Calculations on rhombohedral KNbO3 with WC yield a CBM effective mass of 0.65 m₀. With DFT (PBEsol), we obtain for YAlN2 (P3m1, #156) ((0001) in-plane biaxial strain of +1.5%) a CBM effective mass of 0.24 m₀. Calculations on Ba2Cl3F (Pn-3m, #224) with DFT-LDA yield a CBM effective mass of 0.46 m₀. With DFT (PBE), we obtain for delafossite CuInO2 (remark: doubtful: the gap is so narrow that the bands may be inverted) a CBM effective mass of 0.49 m₀. With DFT-LDA, we obtain for hexagonal La2O2S (P-3m1) (remark: doubtful) a CBM effective mass of 0.96 m₀. With MS2, we obtain for ordered Mg0.5Zn0.5Se (P3m1, #156) ((0001) in-plane biaxial strain of -1%) a CBM effective mass of 0.16 m₀. With DFT (PBEsol), we obtain for ordered Cs0.25K0.75Br (Pm-3m, #221) a CBM effective mass of 0.38 m₀. With revTPSS, we obtain for GaAl2N3 (I4/mmm) (+1% uniaxial strain along [100]) a CBM effective mass of 0.45 m₀. With DFT (PBEsol), we obtain for α-GeTe (R3m) (+2% biaxial strain in the (0001) plane) a CBM effective mass of 0.13 m₀. Calculations on TiNiSi (F-43m, #216) (+2.4% strain along the [001] axis, no transverse cell relaxation) with TASK (remark: doubtful) yield a CBM effective mass of 0.96 m₀. Calculations on ScInN2 (P-4m2) with DFT (PBEsol) yield a CBM effective mass of 0.27 m₀. Calculations on α-BeSO4 with GLLB-SC yield a CBM effective mass of 0.65 m₀.